Simulation summary

Al substituting for Ga at the 180° domain wall on (10-10) in wurtzite GaN (the zigzag inversion boundary IDB*, charge 0, one defect per 99 Å² of wall, wall moving held flat) was studied in HSE06 on r²SCAN+rVV10 geometries (remark: not checked against measurements), where its energy barrier for the domain wall to step through the defect in the easier direction equals 3.497 eV, its domain-wall step barrier through the defect, harder direction equals 3.513 eV, its largest overall uphill energy for the domain wall to get past the defect, easier of the two directions equals 3.497 eV, its E_a for domain-wall motion past the defect (overall, hard direction) equals 3.513 eV and its DW migration barrier, defect-free, same wall area equals 3.425 eV. A Hf atom (in C12H14Hf; bonded to 10 C, and to 2 O of the surface) of the adsorbed product of the step O-H* + O-Hf(MeCp)2(OMe)* → (O)2Hf(MeCp)2* + MeOH (earlier: Hf(MeCp)2Me(OMe) binds at O-H and loses Me as CH4) on hydroxylated monoclinic HfO₂(-111) surface (2.3 terminal OH/nm², 2.3 bridging OH/nm²) (coverage 0.76 per nm²) was studied in r²SCAN ΔSCF on r²SCAN+rVV10 geometries (remark: not checked against measurements; the product may have lower forms; less sure for a transition metal in a compound), where its core-level Hf 4f7/2 binding-energy shift (relative to Hf bonded to O and 11 C in gaseous Hf(MeCp)2Me(OMe)) equals 0.45 eV, its initial-state part of the Hf 4f7/2 shift (relative to Hf bonded to O and 11 C in gaseous Hf(MeCp)2Me(OMe)) equals 1.39 eV and its final-state (screening) part of the Hf 4f7/2 shift (relative to Hf bonded to O and 11 C in gaseous Hf(MeCp)2Me(OMe)) equals -0.94 eV. An O atom (neighbours Ga at 1.87 Å (which has 3 O), In at 2.12 Å (6 O), In at 2.21 Å (6 O); 3.26 Å from the defect) at an O vacancy holding one H (charge 0; as H on metal; the missing O was bonded to 2 Ga and 1 Zn; nearest metals Zn at 1.8 Å, Ga at 1.9 Å, Ga at 1.9 Å, Zn at 3.2 Å and In at 3.3 Å) in amorphous form of InGaZnO₄ was studied in HSE06 on r²SCAN geometries (remark: not checked against measurements; a learned potential made the glass; it may ionize in a larger cell; this form is never the stable one in HSE06), where its ¹⁷O isotropic hyperfine coupling constant equals -58.9 MHz, its principal ¹⁷O hyperfine coupling constant of smallest magnitude equals -52.3 MHz, its oxygen-17 principal hyperfine parameter A of intermediate magnitude equals -52.5 MHz and its largest-magnitude principal component of the oxygen-17 hyperfine interaction equals -72.1 MHz. the Σ9 (114)[1-10] symmetric tilt grain boundary in bcc Mo (pulled along its normal at 0 K with the lateral lattice held, 36-site bicrystal 4.5 Å across at its narrowest with boundaries 14 Å apart, 450 eV cutoff) was studied in GGA-PBEsol (remark: not checked against measurements; usually a few % past an instability), where its ideal tensile strength (ITS, max. normal stress) equals 29.6 GPa. A surface Zr atom (bonded to 6 O, and to O of the adsorbate; 1.0 Å below the adsorbate-free surface's top heavy atom; one of 2 alike) beside intact adsorbed hexafluoroacetylacetone (enol) on bare m-ZrO₂(-111) surface (coverage 0.75 per nm²) was studied in PBEsol ΔSCF on r²SCAN+rVV10 geometries (remark: its lab check passed, but had no case like this; its calibration, in a metal, may not carry over; at best metastable, as a reacted form is lower; less sure for a transition metal in a compound), where its E_B(Zr 3d5/2) (adsorbate-free surface E_vac = 0, calibrated to one experimental line) equals 186.54 eV. The band of the symmetric N-C stretch of CH3 bonded to N (mixed with the rock of CH3 bonded to N; one mode per cell) at the reacting site after the step N-H* + SiMe3(NMe2) → N-SiMe2(NMe2)* + CH4 on β-Si₃N₄(0001) with 6.0 NH₂/nm² and 6.0 NH/nm² (1.5 nm² cell) was studied in GGA-PBEsol (remark: not checked against measurements; the product may have lower forms), where its integrated IR absorption intensity per cell, polarised along the surface normal equals 18 km/mol. The initial uptake of bis(tert-butylimido)bis(dimethylamido)molybdenum after the inhibitor acetylacetone (enol) (100 Pa; a layer with a one-molecule gap in each cell wherever it stays) on bare TiN(100) versus amorphous SiO2 with 4.1 OH per nm² (precursor at 10 Pa) was studied in transition-state theory on optB88-vdW//r²SCAN+rVV10 (no better than guessing on published processes) (remark: r2SCAN+rVV10 missed its lab check on sticking probabilities; first steps on ideal surfaces, not a film's selectivity; one patch of a glass that a learned potential made; the slab has a lower form; this approach missed its lab check on selectivity; uptake on SiO2 may be too high; uptake on TiN(100) is rough), where its log10 of the uptake rate ratio, TiN(100) versus SiO₂, 150 °C equals -28.7, its log10 of the uptake rate ratio, TiN(100) versus SiO₂, 250 °C equals -25.3 and its log10 of the uptake rate ratio, TiN(100) versus SiO₂, 350 °C equals -23.0. Tris(tert-butoxy)(hydroxy)silane adsorbed on amorphous SiO₂ surface bearing 4.1 OH groups per nm² (1.45 nm² cell) was studied in HSE06-D3(BJ)//r²SCAN+rVV10 (remark: not checked against measurements; one patch of a glass that a learned potential made; the slab has a lower form), where its molecular adsorption energy (negative if bound) equals -1.63 eV.